Calculated properties

Within PBEsol ΔSCF on r2SCAN+rVV10 geometries, a surface Mo atom (bonded to O and 10 Mo, and to F of the adsorbate; 1.1 Å below the adsorbate-free surface's top heavy atom; one of 3 alike) beside intact adsorbed MoF6 on Mo(110)-(2×1) with 0.5 ML of O in threefold hollow sites (coverage 0.89 per nm²) (remark: its lab check passed, but had no case like this; partly dissociated, with a bond stretched by over 18%; at best metastable, as a reacted form is lower; a bond of the surface opens) is found to have an E$_B$(Mo 3d5/2) (E$_F$ = 0, calibrated to one experimental line) of 228.11 eV and a Mo 3d5/2 binding energy shift relative to the substrate peak of 0.22 eV.